Relaxed structures from a DFT study of these cases:
- a Ga vacancy with added 2 H near the interface of Al2SiO5 on GaN(0001)
- a Ga vacancy near the interface of Al2SiO5 on GaN(0001)

They can include metastable forms and reference structures, such as a clean host or a free molecule. Learned potentials proposed many of the starting structures, and made any amorphous part.

A periodic cell (Al30Ga74H6N75O76Si15, charge +2, net moment 1 μB), relaxed in r2SCAN:
276
Lattice="11.4785 0 0 -0.4415 11.47 0 0.5053 -0.5656 23.5528" pbc="T T T"
N 3.598 0.932 0.037
N 0.479 1.674 0.049
N 8.084 5.56 0.049
N 10.302 7.851 0.041
N 7.26 8.623 0.003
N 1.012 10.146 0.037
N 2.707 3.96 0.081
N 9.397 10.889 0.059
N 4.968 6.286 0.328
Ga 8.473 0.743 0.482
Ga 5.396 1.487 0.504
Ga 7.577 3.739 0.547
Ga 10.695 3.011 0.641
Ga 4.49 4.447 0.647
Ga 1.435 5.298 0.635
Ga 9.893 6.013 0.606
Ga 6.779 6.866 0.638
Ga 3.592 7.592 0.594
Ga 5.886 9.856 0.571
Ga 2.822 10.585 0.618
Ga 2.248 2.191 0.7
Ga 0.593 8.345 0.656
Ga 8.962 9.101 0.703
Ga -0.318 11.394 0.716
N 8.481 0.708 2.467
N 5.411 1.459 2.484
N 7.607 3.758 2.508
N 5.868 9.902 2.526
N 2.305 2.204 2.619
N 10.7 2.994 2.585
N 4.517 4.5 2.591
N 1.44 5.309 2.577
N 9.839 6.055 2.554
N 6.751 6.835 2.587
N 3.623 7.59 2.563
N 0.575 8.351 2.585
N 8.963 9.12 2.619
N 2.774 10.639 2.568
N -0.33 11.395 2.631
Ga 6.732 0.21 3.18
Ga 3.66 0.947 3.218
Ga 8.921 2.486 3.172
Ga 5.853 3.237 3.187
Ga 2.751 4.006 3.218
Ga 11.152 4.781 3.209
Ga 8.068 5.534 3.18
Ga 4.963 6.303 3.173
Ga 1.884 7.074 3.24
Ga 10.284 7.833 3.222
Ga 7.178 8.625 3.209
Ga 4.102 9.373 3.193
Ga 1.018 10.134 3.241
Ga 9.364 10.92 3.216
Ga 0.54 1.718 3.253
N 6.73 0.21 5.145
N 8.931 2.489 5.132
N 5.849 3.258 5.134
N 8.065 5.545 5.131
N 4.967 6.317 5.123
N 3.65 0.957 5.179
N 0.553 1.722 5.197
N 2.751 4.013 5.155
N 11.147 4.781 5.152
N 1.878 7.078 5.176
N 10.279 7.849 5.167
N 7.172 8.629 5.157
N 4.094 9.379 5.15
N 1.011 10.146 5.188
N 9.379 10.92 5.163
Ga 6.728 6.824 5.723
Ga 11.591 -0.063 5.82
Ga 8.494 0.716 5.793
Ga 5.409 1.494 5.806
Ga 2.326 2.241 5.826
Ga 10.696 2.999 5.782
Ga 7.607 3.765 5.776
Ga 4.518 4.548 5.809
Ga 1.437 5.283 5.785
Ga 9.829 6.058 5.774
Ga 3.667 7.58 5.773
Ga 0.567 8.366 5.81
Ga 8.946 9.128 5.78
Ga 5.844 9.897 5.804
Ga 2.778 10.64 5.835
N 10.697 2.999 7.735
N 7.608 3.773 7.736
N 4.488 4.528 7.703
N 1.421 5.282 7.729
N 9.832 6.062 7.724
N 6.783 6.848 7.674
N 3.526 7.7 7.685
N 8.948 9.123 7.732
N 11.583 -0.068 7.786
N 8.503 0.716 7.753
N 5.406 1.51 7.768
N 2.309 2.239 7.796
N 0.564 8.388 7.763
N 5.841 9.904 7.776
N 2.776 10.637 7.814
H 5.853 6.532 7.971
Ga 8.068 5.555 8.331
Ga 1.86 7.05 8.327
Ga 10.28 7.847 8.349
Ga 7.183 8.62 8.347
Ga 6.729 0.241 8.36
Ga 3.652 0.972 8.403
Ga 0.533 1.728 8.384
Ga 8.938 2.508 8.365
Ga 5.799 3.361 8.367
Ga 2.799 4.073 8.384
Ga 11.152 4.777 8.352
Ga 1.002 10.162 8.449
Ga 9.368 10.896 8.401
Ga 4.103 9.334 8.481
N 6.739 0.301 10.338
N 8.949 2.548 10.332
N 5.789 3.392 10.33
N 11.168 4.787 10.313
N 8.062 5.611 10.271
N 1.816 7.051 10.269
N 10.334 7.837 10.287
N 7.199 8.612 10.277
N 3.643 0.99 10.392
N 0.508 1.731 10.352
N 2.761 4.077 10.373
N 4.125 9.405 10.428
N 9.331 10.894 10.379
H 2.785 7.249 10.514
N 0.993 10.207 10.481
Ga 5.949 9.968 10.818
Ga 8.504 0.776 10.945
Ga 5.399 1.581 10.911
Ga 2.281 2.276 10.88
Ga 7.589 3.842 10.857
Ga 9.846 6.076 10.865
Ga 11.498 -0.026 11.036
Ga 10.703 3.038 10.969
Ga 1.424 5.304 10.975
Ga 6.774 6.863 10.995
Ga 0.581 8.376 10.952
Ga 8.962 9.056 10.981
Ga 2.809 10.678 11.049
Ga 4.472 4.628 11.119
N 4.887 6.532 11.071
Ga 4.194 8.314 12.092
H 9.045 8.685 12.459
O 5.791 9.448 12.628
O 2.203 2.098 12.738
O 7.589 3.806 12.705
O 9.821 5.669 12.712
O 8.304 1.004 12.819
O 5.455 1.812 12.783
O 6.868 6.416 12.811
O 0.887 8.143 12.752
O 3.288 10.143 12.842
O 11.047 0.361 12.887
O 11.095 3.152 12.875
O 1.224 5.457 12.883
O 4.119 4.154 12.96
Al 7.115 2.233 13.396
O 3.557 7.309 13.409
Al 0.586 1.755 13.501
Al 11.171 4.814 13.486
Al 8.233 5.387 13.507
Al 3.841 2.19 13.577
Al 9.461 0.097 13.875
Al 2.094 6.614 13.95
O 7.996 10.015 13.955
Si 6.348 9.824 14.139
Si 0.466 8.805 14.163
Si 2.853 10.655 14.34
O 10.415 9.027 14.403
O 1.295 10.167 14.401
O 3.486 0.745 14.467
Si 4.23 4.68 14.51
Al 6.425 6.897 14.527
O 8.219 6.969 14.698
O 8.706 4.415 14.89
O 5.524 5.476 14.944
Al 8.809 8.618 14.851
O 6.006 8.494 14.965
O 5.811 11.074 14.959
O 7.149 2.246 15.073
O 4.026 3.143 15.142
O 0.984 7.512 15.111
O 0.762 1.681 15.174
O 2.879 5.403 15.151
O 11.189 5.153 15.269
O 9.686 0.641 15.468
O 3.489 10.169 15.818
Si 9.754 4.666 16.011
O 8.643 9.253 16.411
Al 1.002 0.739 16.538
Si 6.659 2.366 16.547
Al 11.499 6.695 16.504
Al 5.108 11.053 16.571
O 5.279 1.464 16.8
Al 3.561 2.364 16.77
O 10.072 3.27 16.823
O 0.695 10.495 16.857
Al 9.458 1.315 16.998
O 1.754 3.436 16.987
Al 2.713 4.989 16.976
O 9.708 6.028 16.953
O 6.574 3.845 17.126
O 2.652 0.9 17.219
O 1.43 6.146 17.441
Al 2.606 10.568 17.361
O 3.867 6.604 17.532
O 6.742 6.777 17.455
O 11.083 8.086 17.485
O 7.752 1.599 17.552
Al 11.677 3.171 17.685
O 3.971 3.857 17.743
O 6.52 10.196 17.699
Si 8.12 9.71 17.813
O 11.29 1.338 17.874
Si 0.338 9.377 17.997
Al 8.42 6.727 18.145
O 9.346 -0.298 18.242
Si 5.341 6.947 18.219
O 1.981 9.014 18.194
O 4.169 10.769 18.16
Al 2.429 7.301 18.408
Al 5.549 4.057 18.488
O 8.346 8.42 18.792
O 11.273 4.145 19.065
O 5.03 8.286 19.055
Al 5.416 10.038 19.146
O 11.221 10.178 19.231
Al 10.727 0.133 19.265
O 8.75 5.317 19.26
O 5.447 5.646 19.297
Al 7.518 1.798 19.41
O 9.161 2.566 19.45
O 6.189 2.926 19.65
Si 9.748 4.121 19.63
O 7.095 0.156 20.006
O 2.231 6.917 20.028
O 10.678 0.915 20.9
Al 5.671 5.984 21.017
O 5.38 9.969 21.006
O 1.771 -0.366 21.292
O 7.653 2.141 21.347
O 1.414 2.574 21.294
O 10.151 3.863 21.257
O 2.386 4.708 21.318
O 9.438 7.29 21.266
O 6.393 7.526 21.285
O 8.067 9.865 21.303
O 4.588 2.455 21.416
O 0.276 8.647 21.429
O 2.953 9.018 21.375
Si 6.763 10.788 21.446
Al 9.441 2.188 21.519
O 0.381 6.048 21.451
Si 2.457 6.335 21.505
Si 6.164 2.95 21.557
Al 0.492 4.238 21.583
O 6.344 4.566 21.645
O 4.135 6.649 21.578
Al 7.984 8.149 21.649
Al 4.619 8.46 21.637
Al 0.835 0.991 21.745
Al 3.066 3.164 21.789
Si 10.921 7.319 21.84
Si 1.547 9.601 21.816
H 4.056 0.383 22.569
H 8.582 5.029 22.582
H 9.911 10.254 22.592
N 7.185 -0.339 23.221
N 9.473 1.954 23.414
N 6.306 2.695 23.437
N 2.338 6.534 23.373
N 11.709 4.181 23.506
N 4.652 8.76 23.529

A periodic cell (Al30Ga74H6N75O76Si15, charge +1), relaxed in r2SCAN:
276
Lattice="11.4785 0 0 -0.4415 11.47 0 0.5053 -0.5656 23.5528" pbc="T T T"
N 3.586 0.924 0.026
N 7.238 8.606 0.039
N 0.994 10.135 0.038
N 0.467 1.664 0.061
N 2.695 3.963 0.085
N 8.074 5.553 0.077
N 10.282 7.846 0.063
N 9.382 10.872 0.076
Ga 8.458 0.725 0.494
Ga 5.383 1.492 0.492
Ga 7.57 3.733 0.545
Ga 3.634 7.536 0.528
Ga 10.685 3.005 0.645
Ga 4.505 4.514 0.578
Ga 1.415 5.295 0.625
Ga 9.876 6.004 0.605
Ga 6.696 6.828 0.616
Ga 5.848 9.835 0.552
Ga 2.816 10.555 0.582
Ga 2.242 2.191 0.685
Ga 0.584 8.332 0.653
Ga 8.936 9.081 0.716
Ga -0.331 11.379 0.714
N 8.473 0.687 2.479
N 5.397 1.442 2.476
N 7.599 3.738 2.515
N 3.616 7.561 2.532
N 5.849 9.881 2.522
N 2.756 10.618 2.549
N 2.292 2.19 2.612
N 10.691 2.979 2.595
N 4.51 4.497 2.554
N 1.426 5.294 2.581
N 9.827 6.037 2.57
N 6.724 6.809 2.578
N 0.562 8.332 2.589
N 8.949 9.098 2.637
N -0.344 11.377 2.635
Ga 6.718 0.186 3.163
Ga 3.646 0.923 3.19
Ga 0.53 1.698 3.247
Ga 8.912 2.466 3.171
Ga 5.836 3.222 3.154
Ga 2.748 3.994 3.188
Ga 11.142 4.765 3.213
Ga 8.045 5.524 3.174
Ga 4.948 6.287 3.16
Ga 1.882 7.06 3.225
Ga 10.274 7.814 3.229
Ga 7.156 8.594 3.194
Ga 4.082 9.345 3.163
Ga 1.006 10.114 3.232
Ga 9.352 10.897 3.221
N 6.724 0.183 5.128
N 8.928 2.463 5.13
N 5.838 3.225 5.117
N 8.051 5.518 5.137
N 4.948 6.29 5.131
N 7.158 8.596 5.146
N 4.074 9.357 5.132
N 3.633 0.933 5.153
N 0.541 1.695 5.196
N 2.744 3.989 5.151
N 11.148 4.759 5.164
N 1.872 7.062 5.176
N 10.269 7.825 5.18
N 0.99 10.119 5.184
N 9.368 10.889 5.169
Ga 4.517 4.506 5.738
Ga 11.575 -0.091 5.829
Ga 8.486 0.689 5.792
Ga 5.396 1.45 5.774
Ga 2.313 2.209 5.811
Ga 10.69 2.976 5.789
Ga 7.6 3.732 5.766
Ga 1.436 5.273 5.795
Ga 9.814 6.035 5.779
Ga 6.706 6.803 5.771
Ga 3.647 7.576 5.761
Ga 0.555 8.343 5.826
Ga 8.923 9.099 5.793
Ga 5.833 9.869 5.78
Ga 2.756 10.623 5.814
N 8.504 0.688 7.743
N 5.387 1.445 7.724
N 10.705 2.975 7.741
N 7.609 3.721 7.721
N 4.5 4.417 7.696
N 1.445 5.275 7.746
N 9.845 6.029 7.723
N 6.838 6.828 7.675
N 3.595 7.639 7.712
N 8.947 9.104 7.747
N 5.833 9.868 7.736
N 11.574 -0.096 7.794
N 2.31 2.209 7.782
N 0.573 8.354 7.784
N 2.744 10.626 7.781
H 4.817 5.314 8.064
H 4.333 7.043 8.086
Ga 6.728 0.189 8.347
Ga 8.045 5.52 8.32
Ga 3.642 0.927 8.415
Ga 0.529 1.693 8.4
Ga 8.947 2.469 8.381
Ga 5.854 3.205 8.377
Ga 2.741 3.999 8.418
Ga 11.16 4.75 8.371
Ga 1.878 7.049 8.412
Ga 10.272 7.821 8.364
Ga 7.155 8.572 8.36
Ga 4.079 9.375 8.438
Ga 9.356 10.873 8.428
Ga 0.992 10.138 8.479
N 8.083 5.538 10.239
N 6.715 0.22 10.27
N 8.951 2.489 10.342
N 5.817 3.252 10.313
N 11.176 4.751 10.318
N 1.893 7.053 10.335
N 10.305 7.808 10.304
N 7.153 8.572 10.298
N 3.639 0.911 10.385
N 0.503 1.688 10.361
N 2.743 3.998 10.373
N 4.07 9.306 10.38
N 9.312 10.86 10.405
N 0.98 10.168 10.492
N 4.939 6.252 10.557
Ga 5.404 1.454 10.949
Ga 2.285 2.197 10.899
Ga 7.597 3.79 10.862
Ga 9.836 6.035 10.867
Ga 6.72 6.776 10.866
Ga 5.848 9.878 10.901
Ga 8.441 0.712 10.97
Ga 10.702 3.002 10.99
Ga 1.44 5.297 10.981
Ga 0.576 8.323 10.955
Ga 8.91 9.024 10.999
Ga 11.486 -0.066 11.059
Ga 4.503 4.486 11.073
Ga 3.628 7.539 11.122
Ga 2.812 10.593 11.129
H 9.052 8.687 12.485
O 6.011 10.333 12.613
O 7.556 3.839 12.709
O 9.805 5.671 12.711
O 6.918 6.468 12.678
O 8.344 1.082 12.838
O 5.453 1.808 12.804
O 2.229 2.072 12.755
O 0.94 8.173 12.758
O 11.083 0.367 12.91
O 11.104 3.151 12.891
O 4.136 4.131 12.938
O 1.199 5.443 12.88
O 3.557 7.126 12.918
O 3.309 10.42 12.888
Al 7.107 2.26 13.418
Al 0.613 1.768 13.527
Al 11.147 4.823 13.507
Al 8.205 5.421 13.517
Al 3.861 2.227 13.617
Al 2.158 6.639 13.823
Al 9.502 0.179 13.892
O 8.137 10.08 14.016
Si 6.447 10.073 14.106
Si 0.547 8.813 14.19
Al 6.354 7.042 14.289
O 1.329 10.198 14.441
Si 2.871 10.781 14.385
Si 4.282 4.737 14.467
O 10.488 8.875 14.485
O 3.456 0.878 14.649
O 8.128 7.022 14.648
O 5.94 8.645 14.639
O 5.577 5.577 14.812
O 8.777 4.461 14.878
Al 8.834 8.629 14.87
O 7.107 2.405 15.087
O 2.965 5.506 15.119
O 1.157 7.535 15.09
O 6.473 -0.279 15.161
O 0.783 1.731 15.201
O 4.092 3.233 15.16
O 11.204 5.24 15.281
O 9.722 0.751 15.471
O 3.552 10.266 15.847
Si 9.771 4.748 16.043
Al 0.096 6.753 16.447
O 8.619 9.237 16.433
Al 1.065 0.83 16.585
Si 6.675 2.443 16.583
Al 5.611 -0.373 16.655
Al 3.633 2.401 16.779
O 5.311 1.522 16.854
O 10.109 3.366 16.876
O 0.756 10.581 16.877
Al 9.496 1.372 17.017
O 1.774 3.513 16.992
Al 2.78 5.046 16.99
O 9.694 6.11 16.962
O 6.609 3.9 17.222
O 2.691 0.978 17.312
O 1.462 6.185 17.431
O 11.15 8.153 17.403
Al 2.654 10.636 17.396
O 7.779 1.614 17.53
Al 0.239 3.243 17.73
O 3.891 6.616 17.697
O 6.706 6.791 17.729
O 4.012 3.892 17.767
Si 8.14 9.708 17.847
O 6.527 10.135 17.762
O 11.309 1.392 17.895
Si 0.385 9.427 17.974
O 9.362 -0.276 18.242
Al 8.427 6.738 18.231
O 2.02 9.06 18.197
O 4.207 10.809 18.218
Si 5.319 6.909 18.525
Al 2.412 7.334 18.452
Al 5.57 4.091 18.601
O 8.435 8.447 18.835
O 11.316 4.107 19.188
Al 5.437 10.072 19.222
O 11.239 10.193 19.216
Al 10.747 0.149 19.262
O 8.815 5.311 19.276
O 4.962 8.31 19.287
Al 7.539 1.725 19.386
O 9.161 2.543 19.457
O 6.204 2.822 19.643
O 5.388 5.594 19.555
Si 9.75 4.092 19.672
O 7.089 0.079 19.962
O 2.067 6.964 20.054
O 10.677 0.899 20.912
O 5.349 10.027 21.087
O 1.744 -0.371 21.3
O 1.413 2.564 21.305
O 10.107 3.818 21.302
O 2.329 4.722 21.305
O 9.388 7.294 21.298
O 6.355 7.495 21.346
O 8.043 9.857 21.342
O 7.659 1.966 21.35
O 4.607 2.601 21.416
O 2.928 9.045 21.361
Al 9.431 2.141 21.539
Si 6.237 2.928 21.512
O 6.691 4.474 21.508
Al 5.667 5.874 21.492
O 0.288 6.023 21.473
Si 2.415 6.35 21.495
O 4.05 6.677 21.507
Al 4.607 8.436 21.517
O 0.23 8.647 21.451
Si 6.756 10.804 21.477
Al 0.457 4.228 21.554
Al 7.933 8.138 21.685
Al 0.828 0.989 21.758
Al 3.047 3.199 21.788
Si 1.518 9.592 21.811
Si 10.874 7.314 21.855
H 4.042 0.361 22.558
H 8.544 5 22.609
H 9.891 10.23 22.609
N 7.179 -0.343 23.254
N 9.465 1.933 23.436
N 6.312 2.69 23.422
N 2.314 6.52 23.373
N 11.692 4.168 23.51
N 5.474 5.714 23.534
N 4.629 8.736 23.492

A periodic cell (Al30Ga74H6N75O76Si15, charge -1), relaxed in r2SCAN:
276
Lattice="11.4785 0 0 -0.4415 11.47 0 0.5053 -0.5656 23.5528" pbc="T T T"
N 3.595 0.923 0.025
N 7.246 8.608 0.03
N 1.003 10.135 0.035
N 0.476 1.663 0.057
N 2.703 3.964 0.083
N 8.085 5.553 0.066
N 10.291 7.847 0.057
N 9.391 10.873 0.069
Ga 8.467 0.726 0.498
Ga 5.392 1.495 0.497
Ga 7.58 3.734 0.545
Ga 3.647 7.534 0.539
Ga 4.516 4.517 0.582
Ga 1.425 5.295 0.634
Ga 9.885 6.006 0.611
Ga 6.705 6.827 0.617
Ga 5.856 9.832 0.558
Ga 2.827 10.554 0.591
Ga 2.252 2.192 0.69
Ga 10.695 3.003 0.65
Ga 0.593 8.331 0.658
Ga 8.944 9.082 0.717
Ga -0.322 11.379 0.719
N 8.482 0.687 2.475
N 5.406 1.444 2.472
N 7.609 3.738 2.504
N 4.521 4.498 2.547
N 3.627 7.562 2.529
N 5.856 9.882 2.515
N 2.766 10.618 2.55
N 2.302 2.192 2.611
N 10.701 2.98 2.591
N 1.438 5.295 2.58
N 9.839 6.039 2.561
N 6.735 6.811 2.566
N 0.572 8.332 2.587
N 8.96 9.1 2.628
N -0.335 11.378 2.633
Ga 6.726 0.185 3.169
Ga 3.655 0.924 3.199
Ga 8.92 2.468 3.177
Ga 5.847 3.227 3.159
Ga 2.762 3.998 3.198
Ga 11.152 4.769 3.222
Ga 8.057 5.525 3.18
Ga 4.963 6.29 3.172
Ga 1.895 7.062 3.237
Ga 10.282 7.815 3.237
Ga 7.167 8.594 3.202
Ga 4.091 9.343 3.176
Ga 1.014 10.113 3.241
Ga 9.36 10.895 3.229
Ga 0.539 1.7 3.255
N 6.732 0.183 5.125
N 8.938 2.461 5.128
N 5.848 3.226 5.111
N 8.065 5.515 5.117
N 4.964 6.292 5.122
N 7.167 8.605 5.133
N 4.083 9.355 5.133
N 3.642 0.932 5.153
N 0.552 1.695 5.196
N 2.759 3.99 5.152
N 11.161 4.76 5.162
N 1.884 7.064 5.178
N 10.277 7.827 5.178
N 0.999 10.119 5.185
N 9.377 10.89 5.168
Ga 4.534 4.518 5.75
Ga 11.583 -0.092 5.837
Ga 8.495 0.689 5.797
Ga 5.406 1.453 5.779
Ga 2.325 2.212 5.818
Ga 10.7 2.979 5.793
Ga 7.612 3.741 5.767
Ga 1.448 5.274 5.805
Ga 9.82 6.033 5.79
Ga 6.735 6.805 5.806
Ga 3.668 7.566 5.779
Ga 0.564 8.338 5.838
Ga 8.926 9.096 5.808
Ga 5.845 9.862 5.792
Ga 2.767 10.618 5.824
N 8.508 0.691 7.743
N 5.394 1.447 7.723
N 10.713 2.976 7.741
N 7.616 3.726 7.714
N 4.508 4.421 7.696
N 9.856 6.026 7.724
N 6.78 6.816 7.671
N 3.601 7.636 7.718
N 5.836 9.869 7.74
N 11.579 -0.092 7.797
N 2.317 2.212 7.783
N 1.457 5.277 7.751
N 0.58 8.353 7.787
N 8.945 9.11 7.75
N 2.749 10.626 7.785
H 4.836 5.312 8.083
H 4.346 7.053 8.111
Ga 6.732 0.183 8.348
Ga 8.019 5.564 8.297
Ga 3.649 0.928 8.415
Ga 0.535 1.696 8.4
Ga 8.947 2.48 8.376
Ga 5.862 3.216 8.377
Ga 2.754 4.008 8.422
Ga 11.163 4.763 8.367
Ga 1.891 7.053 8.427
Ga 10.268 7.82 8.36
Ga 7.145 8.525 8.354
Ga 4.087 9.367 8.449
Ga 9.355 10.865 8.429
Ga 0.995 10.135 8.478
N 8.07 5.541 10.228
N 6.712 0.219 10.272
N 8.95 2.489 10.338
N 5.814 3.248 10.312
N 11.172 4.754 10.32
N 1.888 7.059 10.35
N 10.3 7.809 10.298
N 7.145 8.559 10.302
N 3.638 0.912 10.383
N 0.502 1.687 10.365
N 2.733 3.991 10.376
N 4.892 6.246 10.44
N 4.068 9.302 10.39
N 9.308 10.856 10.407
N 0.978 10.168 10.493
Ga 7.592 3.801 10.846
Ga 9.814 6.037 10.845
Ga 6.643 6.746 10.832
Ga 5.404 1.459 10.944
Ga 2.288 2.198 10.896
Ga 5.852 9.864 10.897
Ga 11.482 -0.071 11.049
Ga 8.439 0.712 10.959
Ga 10.699 3.006 10.977
Ga 4.506 4.537 11.037
Ga 1.44 5.302 10.973
Ga 0.568 8.32 10.953
Ga 8.896 9.004 11.004
Ga 3.667 7.492 11.139
Ga 2.818 10.586 11.117
H 9.074 8.703 12.494
O 5.997 10.346 12.611
O 7.57 3.833 12.7
O 9.801 5.678 12.703
O 6.893 6.441 12.661
O 8.343 1.086 12.835
O 5.45 1.813 12.809
O 2.228 2.07 12.76
O 0.895 8.195 12.77
O 11.081 0.368 12.91
O 11.101 3.157 12.892
O 4.126 4.138 12.938
O 1.194 5.458 12.882
O 3.298 10.488 12.892
O 3.535 7.166 12.961
Al 7.107 2.268 13.406
Al 0.608 1.772 13.516
Al 11.144 4.835 13.485
Al 8.193 5.443 13.489
Al 3.862 2.256 13.609
Al 2.143 6.665 13.825
Al 9.497 0.179 13.882
O 8.126 10.097 14.023
Si 6.438 10.08 14.097
Al 6.353 7.05 14.247
Si 0.532 8.839 14.201
Si 2.864 10.819 14.388
Si 4.27 4.766 14.454
O 10.484 8.924 14.54
O 1.33 10.22 14.453
O 8.127 7.04 14.639
O 5.942 8.651 14.637
O 3.455 0.918 14.682
O 5.554 5.61 14.826
O 8.734 4.485 14.876
Al 8.819 8.64 14.86
O 7.105 2.399 15.082
O 2.942 5.51 15.124
O 1.135 7.554 15.104
O 6.461 -0.279 15.164
O 0.769 1.721 15.195
O 4.098 3.258 15.163
O 11.184 5.245 15.27
O 9.716 0.747 15.467
O 3.542 10.285 15.852
Si 9.748 4.759 16.022
Al 0.083 6.756 16.445
O 8.611 9.23 16.439
Al 1.05 0.814 16.572
Si 6.659 2.44 16.573
Al 5.599 -0.375 16.651
Al 3.617 2.39 16.744
O 10.088 3.363 16.845
O 5.298 1.517 16.852
O 0.744 10.568 16.885
Al 9.482 1.386 17
O 1.76 3.509 16.957
Al 2.769 5.037 16.968
O 9.688 6.109 16.963
O 6.586 3.894 17.219
O 2.67 0.975 17.316
O 1.454 6.178 17.426
O 11.145 8.136 17.444
Al 2.644 10.636 17.399
O 7.767 1.614 17.525
Al 11.702 3.241 17.684
O 3.885 6.612 17.699
O 6.704 6.785 17.742
O 3.986 3.874 17.769
Si 8.132 9.706 17.847
O 6.519 10.135 17.768
O 11.296 1.391 17.878
Si 0.378 9.421 17.989
O 9.35 -0.276 18.247
Al 8.425 6.74 18.23
O 2.015 9.056 18.205
O 4.197 10.806 18.224
Al 2.402 7.322 18.45
Si 5.313 6.899 18.528
Al 5.545 4.076 18.597
O 8.427 8.448 18.842
O 11.31 4.108 19.139
Al 5.431 10.066 19.221
O 11.233 10.203 19.222
Al 10.739 0.159 19.251
O 8.82 5.312 19.277
O 4.959 8.304 19.286
Al 7.54 1.727 19.38
O 9.164 2.544 19.437
O 6.201 2.817 19.639
O 5.374 5.581 19.554
Si 9.76 4.09 19.654
O 7.083 0.085 19.966
O 2.069 6.959 20.057
O 10.685 0.904 20.904
O 5.355 10.022 21.084
O 1.751 -0.373 21.297
O 7.673 1.975 21.339
O 1.421 2.565 21.303
O 10.129 3.809 21.282
O 2.333 4.723 21.307
O 9.397 7.305 21.291
O 6.363 7.491 21.336
O 8.046 9.86 21.334
O 4.614 2.61 21.412
O 0.243 8.643 21.445
O 2.936 9.045 21.354
Al 9.441 2.141 21.539
Si 6.247 2.932 21.512
O 6.706 4.474 21.495
Al 5.677 5.87 21.504
O 0.278 6.016 21.463
Si 2.43 6.35 21.497
O 4.06 6.677 21.5
Al 4.614 8.433 21.522
Si 6.759 10.805 21.476
Al 0.466 4.229 21.575
Al 7.938 8.141 21.682
Al 0.835 0.988 21.756
Al 3.054 3.201 21.792
Si 1.527 9.59 21.813
Si 10.88 7.313 21.854
H 4.05 0.359 22.558
H 8.555 5.001 22.599
H 9.902 10.232 22.603
N 7.186 -0.339 23.248
N 9.476 1.933 23.429
N 6.321 2.691 23.412
N 2.321 6.521 23.367
N 11.701 4.168 23.511
N 5.482 5.715 23.522
N 4.637 8.736 23.487
